formula  space group  functional  remark  net magnetic moment μ [μB/atom]
cobalt chromium vanadium oxide CoCrVO5  C2/c  r²SCAN+U  -  0.00
NaZnN  P63mc  DFT-r2SCAN  -  0.00
La-Mg-Zn compound La2MgZn2  Cmmm  DFT-r2SCAN  -  0.21
rubidium lead bromide RbPbBr3  Pnma  r²SCAN+rVV10  -  0.00
rubidium lead oxide Rb2Pb2O3  I213  r²SCAN+rVV10  -  0.00
corundum-type Mg4Nb2O9  -  DFT-r2SCAN  -  0.00
cesium silver iridium fluoride Cs2AgIrF6  Fm-3m  DFT-r2SCAN  -  0.00
B2 LaAg  -  DFT-PBE  -  0.00
KSc2PS2  R-3m  r²SCAN+rVV10  -  0.00
Pt-Zn-Ga compound PtZnGa  Pnma  DFT-r2SCAN  -  0.00
cobalt aluminum silicide Co2AlSi2  P3m1  DFT-r2SCAN  -  0.00
Hg6Si3Se11  P1  DFT-r2SCAN  -  0.00
potassium strontium bismuth fluoride KSrBiF6  P-6  DFT-HSE06  -  0.00
ZrTiCo2  Fm-3m  DFT-PBE  -  0.45
potassium magnesium gallium fluoride KMg2GaF6  R3m  DFT-r2SCAN  -  0.00
lithium barium titanium oxide Li2BaTiO4  I-42m  DFT-HSE06  -  0.00
Rb2VF4  I4/mmm  r²SCAN+U  -  0.00
barium aluminum telluride BaAl2Te4  P4/nbm  r²SCAN+rVV10  -  0.00
barium chromium fluoride Ba4CrF10  P-1  r²SCAN+U  the magnetic order is undecided  0.27
NaLi2LuP2  P-3m1  DFT-r2SCAN  -  0.00
radium titanium sulfide RaTiS3  C2221  r²SCAN+rVV10  -  0.00
zirconium tin selenide ZrSnSe3  Pnma  HSE06+D3  -  0.00
Fe2SiO4 spinel  -  PBE+U  -  0.00
Li-Pd-Bi compound Li2PdBi  F-43m  DFT-r2SCAN  -  0.00
Y-Mn-Al compound YMn4Al8  I4/mmm  DFT-r2SCAN  -  0.00
Na-Bi compound Na5Bi2  R-3m  DFT-r2SCAN  -  0.00
magnesium mercury zinc selenide Mg2HgZn2Se5  I-4m2  r²SCAN+rVV10  -  0.00
silver iridium fluoride AgIrF7  Imma  DFT-PBE  -  0.00
niobium arsenide NbAs2  C2/m  DFT-PBE  -  0.00
AsCl5  P1  r²SCAN+D3  -  0.00
lithium nitride Li3N  Pm-3m  DFT-r2SCAN  -  0.00
Ba2YNbO6  Fm-3m  DFT-PBE  -  0.00